Calculations on Be2GeSiAs4 [I-4] with r²SCAN+rVV10 yield a shear modulus of 61 GPa and a Young's modulus of 147 GPa.

Calculations on Hf2InN3 [P-3m1] with r²SCAN yield a shear modulus of 50 GPa and a Young's modulus of 134 GPa.

With r²SCAN+rVV10, we obtain for BiPbPt2 [P-6m2] a shear modulus of 35 GPa and a Young's modulus of 95 GPa.

With r²SCAN+rVV10, we obtain for H4OCdCl3F [C2/m] a shear modulus of 8 GPa and a Young's modulus of 20 GPa.

Calculations on cubic ZnO2 with r²SCAN yield a shear modulus of 72 GPa and a Young's modulus of 188 GPa.

Calculations on Zn3ReHf4 [Pmmm] with PBEsol yield a shear modulus of 62 GPa and a Young's modulus of 161 GPa.

With r²SCAN, we obtain for ordered Ta0.5Nb0.5Si2 [P6422] a shear modulus of 155 GPa and a Young's modulus of 366 GPa.

With r²SCAN, we obtain for Zr3Si2AsSe3 [Pmmn] a shear modulus of 52 GPa and a Young's modulus of 130 GPa.

With r²SCAN, we obtain for cubic Laves phase Ir2Sr a shear modulus of 60 GPa and a Young's modulus of 161 GPa.

With r²SCAN, we obtain for CuNi7Ge4 [Pm] a shear modulus of 44 GPa and a Young's modulus of 123 GPa.

Calculations on Sr3Na2O4 [R-3m] with r²SCAN+rVV10 yield a shear modulus of 52 GPa and a Young's modulus of 129 GPa.

With r²SCAN, we obtain for ZrTeF2 [P4/nmm] a shear modulus of 56 GPa and a Young's modulus of 140 GPa.

Calculations on AgCu3Ti4O12 [Im-3] with r²SCAN yield a shear modulus of 104 GPa and a Young's modulus of 271 GPa.

With r²SCAN, we obtain for CdGeN2 [I-42d] a shear modulus of 74 GPa and a Young's modulus of 193 GPa.

Calculations on NaGe2 [C2/m] with r²SCAN yield a shear modulus of 25 GPa and a Young's modulus of 59 GPa.

Calculations on La5RhTe4 [P4/nmm] with r²SCAN+rVV10 yield a shear modulus of 26 GPa and a Young's modulus of 68 GPa.

With r²SCAN, we obtain for Al12Ti [R-3] a shear modulus of 43 GPa and a Young's modulus of 112 GPa.

Calculations on ordered Sn0.125Ge0.5Si0.375 [I-42m] with r²SCAN+rVV10 yield a shear modulus of 55 GPa and a Young's modulus of 134 GPa.

With r²SCAN+U+rVV10, we obtain for La5W2O12 [C2/m] a shear modulus of 61 GPa and a Young's modulus of 161 GPa.

With r²SCAN, we obtain for MgSi2O5 [C2/c] a shear modulus of 61 GPa and a Young's modulus of 153 GPa.

With r²SCAN, we obtain for Zn4Ag3F12 [Im-3] a shear modulus of 30 GPa and a Young's modulus of 81 GPa.

Calculations on Co3FeTa4Ge4 [P-43m] with r²SCAN yield a shear modulus of 108 GPa and a Young's modulus of 275 GPa.

Calculations on Sc2CsSb2 [I4/mmm] with r²SCAN+rVV10 yield a shear modulus of 13 GPa and a Young's modulus of 32 GPa.

With PBEsol, we obtain for RbBa7Sc4Nb4O24 [P-43m] a shear modulus of 93 GPa and a Young's modulus of 232 GPa.

Calculations on MgGeS2 [R-3m] with r²SCAN+rVV10 yield a shear modulus of 48 GPa and a Young's modulus of 120 GPa.

Calculations on BeZnS2 [Pmc21] with r²SCAN yield a shear modulus of 46 GPa and a Young's modulus of 117 GPa.

With r²SCAN, we obtain for CsScS2 [I-42d] a shear modulus of 5 GPa and a Young's modulus of 14 GPa.

Calculations on Ni20Mo3B6 [Imm2] with r²SCAN yield a shear modulus of 96 GPa and a Young's modulus of 257 GPa.

With r²SCAN, we obtain for L21 SnHfCo2 a shear modulus of 93 GPa and a Young's modulus of 236 GPa.

Calculations on Al2ScAsTe3 [P3m1] with r²SCAN+rVV10 yield a shear modulus of 21 GPa and a Young's modulus of 54 GPa.

With r²SCAN+D4, we obtain for UVO11AsSe [P-1] a shear modulus of 13 GPa and a Young's modulus of 31 GPa.

Calculations on TcAs2 [Im-3m] with r²SCAN+rVV10 yield a shear modulus of 103 GPa and a Young's modulus of 256 GPa.